Q: What does DFT-HSE06 give for Be$_{2}$TeSe in Pna2$_{1}$?
A: The theoretical electronic band gap is 3.44 eV.

Q: What does r2SCAN+rVV10 give for Cu$_{2}$TiTe$_{3}$ in Imm2?
A: The net magnetic moment μ is 0.00 μ_B/atom.

Task: estimate the Boltzmann equation in r2SCAN+U result for KTP-type TlTiO(AsO$_{4}$) (temperature: 300).
Answer: r2SCAN+U average phonon linewidth-to-frequency ratio at 300 K 3.9 % and off-diagonal share of the phonon thermal conductivity at 300 K (Hubbard-corrected r2SCAN) 64 %

Task: estimate the AMSET without the carriers' screening of phonons (r2SCAN's bands fitted to HSE06's, with spin-orbit coupling) result for Cu$_{2}$HgSiTe$_{4}$ in I$\bar{4}$.
Answer: μ$_{p}$ at 600 K from AMSET 63 cm² V⁻¹ s⁻¹, maximum p-type power factor at 600 K from AMSET 22.7 μW/(cm K²), p-type Seebeck coefficient S (10¹⁹ cm⁻³, 600 K, AMSET) 341 uV/K, figure of merit zT at 600 K and optimal hole doping, using an assumed value of κ$_{l}$ 0.73, hole drift mobility along the second-best axis at T = 600 K from AMSET 61 cm² V⁻¹ s⁻¹ and inverse hole lifetime due to polar phonons in the impurity-free crystal at 600 K 55.7 per ps

Q: What does r2SCAN+U give for ZnNiGe$_{2}$O$_{6}$ in R3?
A: The net magnetic moment μ is 0.00 μ_B/atom.

Task: estimate the DFT-r2SCAN result for Mg2Pt3O8 in P63mc.
Answer: E$_{f}$ -1.34 eV atom⁻¹

Q: What does DFT-HSE06 give for orthorhombic CsGaSb4 (cesium gallium antimonide) in Pnma, orthorhombic?
A: The theoretical minimum direct band gap is 0.89 eV.

Q: What does r2SCAN+U give for TlCuO in C2/c?
A: The E$_{f}$ is -0.63 eV atom⁻¹.

Task: estimate the DFT-r2SCAN result for Ir$_{2}$O$_{3}$ in R$\bar{3}$c.
Answer: E$_{f}$ -0.48 eV atom⁻¹

Q: What does r2SCAN+rVV10 give for BeGaAsTe in R3m?
A: The E$_{f}$ is -0.44 eV atom⁻¹.

Q: What does DD-r2SCANH with spin-orbit coupling give for Cu2BeO2 in I41/acd?
A: The theoretical electronic band gap is 3.36 eV.

Q: What does r2SCANh give for CdNiMn2O6 in R3?
A: The theoretical minimum direct band gap is 3.18 eV, the ρ is 6.15 g/cm^3 and the decomposition energy (negative if stable) is 38 meV/atom.